formula & symmetry & case & functional & result \\
\hline
tetragonal Cu$_{2}$HgSnS$_{4}$ & I-42m & -2% [110] uniaxial strain & DFT-r2SCAN & energy relative to the unstrained structure 1.967 meV/atom; σ (uniaxial, tension positive) -1.472 GPa \\
tetragonal SrCaO$_{2}$ & I4$_{1}$/amd & -1.5% [110] uniaxial strain & MACE-MPA-0 (machine-learned potential) & energy relative to the unstrained structure 1.751 meV/atom; σ (uniaxial, tension positive) -2.394 GPa \\
tetragonal AgIn$_{3}$Sb$_{2}$Te$_{2}$ & P-4m2 & (001)-plane biaxial strain: +2% & DFT-r2SCAN & energy relative to the unstrained structure 4.220 meV/atom; avg. in-plane stress (+ = tension) 0.919 GPa \\
delafossite cuprous aluminate & R-3m & +0.8% [11-20] uniaxial strain & AM05 & energy relative to the unstrained structure 0.551 meV/atom; σ (uniaxial, tension positive) 2.183 GPa \\
trigonal HfZrSnSe$_{6}$ & P312 & biaxially strained by -1.5% in the (0001) plane, cell otherwise fixed & rVV10 & energy relative to the unstrained structure 4.648 meV/atom; avg. in-plane stress (+ = tension) -1.934 GPa \\
InGa6As5Sb2 & Imm2 & +2% biaxial strain in the (001) plane, other dimensions held & DFT-r2SCAN & energy relative to the unstrained structure 8.645 meV/atom; avg. in-plane stress (+ = tension) 2.612 GPa \\
chalcopyrite silver aluminium sulfide & - & (001)-plane biaxial strain: +1.2% & PET-OMAD-S (machine-learned potential) & energy relative to the unstrained structure 1.146 meV/atom; avg. in-plane stress (+ = tension) 0.675 GPa \\
4H-zinc sulphide & P6$_{3}$mc & -2% [11-20] uniaxial strain & DFT (LDA) & energy relative to the unstrained structure 2.432 meV/atom; σ (uniaxial, tension positive) -2.096 GPa \\
bct silicon & I4/mmm & +1.5% [001] uniaxial strain & DFT-r2SCAN & energy relative to the unstrained structure 2.657 meV/atom; σ (uniaxial, tension positive) 2.660 GPa \\
LiLuNiSn & F-43m & -1% biaxial strain in the (001) plane & DFT-PBEsol & energy relative to the unstrained structure 2.057 meV/atom; avg. in-plane stress (+ = tension) -1.891 GPa \\
trigonal Ca$_{3}$Cd$_{2}$Cu$_{2}$As$_{4}$ & P-3m1 & (11-20)-plane biaxial strain: -2.25% & GAM & energy relative to the unstrained structure 7.603 meV/atom; avg. in-plane stress (+ = tension) -2.226 GPa \\
tetragonal BaMgAlSn$_{2}$ & I-4m2 & under +1.5% shear between [001] and [100] & PET-MAD-S 1.6 (machine-learned potential) & energy relative to the unstrained structure 0.338 meV/atom; τ$_{shear}$ 0.262 GPa \\